Task: estimate the r2SCAN result for ZrTaPtGe2 [Cm, monoclinic].
Answer: electronic density of states near the Fermi level (within about 0.4 eV) 0.448 states/eV per atom, modulus of rigidity (Hill average) 53.76 GPa, Young's modulus E in the Hill approximation 146.4 GPa, ν (Hill average) 0.362, polycrystalline longitudinal sound velocity 4.581 km/s and polycrystalline transverse sound velocity 2.130 km/s

Task: estimate the r²SCAN+SOC result for a Pt-for-Ir substitution (Pt_Ir) (next to 12 Ir) in RuIr3 [P-6m2, hexagonal] (1 out of 27).
Answer: electronic density of states near the Fermi level (within about 0.4 eV) 1.010 states/eV per atom

Task: estimate the r2SCAN result for ZnRu7Si8 [Fd-3m, cubic] (pair in the far arrangement).
Answer: d_min(Zn–Zn) 5.067 Å

Task: estimate the optB88-vdW result for a neutral Si antisite on the Ir site (Si_Ir) in SrIrSi [P4/nmm, tetragonal] (supercell size: 24 atoms).
Answer: electronic density of states near the Fermi level (within about 0.4 eV) 0.499 states/eV per atom

Task: estimate the LDA result for Nb3In [P4/mmm, tetragonal].
Answer: electronic density of states near the Fermi level (within about 0.2 eV) 0.656 states/eV per atom

Q: What does PBEsol give for neutral interstitial Li (Li_i) in CdZn3S3Se [Amm2, orthorhombic] (supercell size: 32 atoms)?
A: The calculated largest gap near E_F is 1.036 eV and the calculated occupied-unoccupied gap is 0.000 eV.

Q: What does HISS give for a (001) slab of lacunar spinel V4GaSe8 [F-43m, cubic] (film thickness 15.1 Å)?
A: The magnetic moment per atom is 0.54 Bohr magnetons per atom.

Q: What does optB86b-vdW give for a neutral Zr antisite on the Mg site (Zr_Mg) (site 1 of 2) in Mg4ZrNb3N8 [R-3m, rhombohedral] (32 atoms per supercell, pure elements as reference) (remark: doubtful: it includes the strain energy of another functional's geometry)?
A: The E_form is -1.64 eV.

Task: estimate the PBEsol result for Pb substituting for Na in NaAg3ZrSe4 [P-43m] (1 in 4).
Answer: substitutional energy 2.84 eV

Task: estimate the PBEsol result for a (100) slab of FeCoHfSi2 [I-4m2, tetragonal] (film thickness 7.5 Å).
Answer: work function Φ 4.67 eV

Q: What does PBEsol give for a (100) slab of Ta3Ge2 [P4/mbm, tetragonal] (film thickness 3.4 Å)?
A: The electronic density of states near the Fermi level (within about 0.2 eV) is 1.033 states/eV per atom.

Task: estimate the DD-PBE0 result for cotunnite HfO2 [Pnma, orthorhombic].
Answer: calculated largest gap near E_F 5.156 eV and calculated occupied-unoccupied gap 5.156 eV
Experiment gives HfO2 (phase not stated) a band gap of 6.0 eV (gate oxide).

Task: estimate the vdW-DF-C09 result for the (100) surface of HfNb2Ga2 [P4/mbm] (14.0 Å film) (remark: doubtful: it includes the strain energy of another functional's geometry).
Answer: γ_surf 2.88 J/m^2

Task: estimate the OFR2 result for a (001) slab of TiMoSi4 [C2/m, monoclinic] (film thickness 21.2 Å).
Answer: electronic density of states near the Fermi level (within about 0.2 eV) 0.504 states/eV per atom

Task: estimate the r²SCAN+rVV10 result for the (010) surface of Ag2SnSSe2 [Cmc21] (7.2 Å film).
Answer: calculated band gap 1.01 eV

Q: What does HSE12s give for a neutral Sb antisite on the Ga site (Sb_Ga) (site 2 of 4) in Ga4AlAsSb4 [Cm, monoclinic] (supercell size: 30 atoms)?
A: The calculated largest gap near E_F is 0.438 eV.

Q: What does rVV10 give for a neutral missing W atom (v_W) (site 1 of 4) in ordered WS0.5Se1.5 [P3m1, trigonal] (48 atoms per supercell, pure elements as reference)?
A: The E_form is 4.06 eV.

Task: estimate the r2SCAN result for Zr4CuAu3AlGa3 [R3m] (remark: doubtful: the gap is so narrow that the bands may be inverted).
Answer: CBM effective mass 0.27 mₑ

Task: estimate the HSE06 result for a (010) slab of Mg3S2Se [Cc, monoclinic] (film thickness 12.2 Å).
Answer: γ_surf 0.55 J/m^2

Task: estimate the HSE06 result for Al2CO [I-42d, tetragonal].
Answer: atomic volume 11.1 Å³/atom

Q: What does r²SCAN+SOC give for Sc3GeS2 [Immm, orthorhombic]?
A: The electronic density of states near the Fermi level (within about 0.2 eV) is 0.299 states/eV per atom.

Q: What does PBEsol give for K2Sn3Te5 [C2/m, monoclinic]?
A: The modulus of rigidity (Hill average) is 8.87 GPa, the Young's modulus E in the Hill approximation is 23.11 GPa, the ν (Hill average) is 0.303, the polycrystalline longitudinal sound velocity is 2.510 km/s, the polycrystalline transverse sound velocity is 1.334 km/s and the Θ_D (elastic) is 134.8 K.

Q: What does SCAN+rVV10 give for the (100) surface of TiCoPtGa [I-4m2] (5.8 Å film)?
A: The calculated band gap is 0.00 eV.

Task: estimate the PBEsol result for a Ni-for-Zn substitution (Ni_Zn) in kesterite-type Cu2ZnGeTe4 (1 out of 4).
Answer: substitutional energy 0.61 eV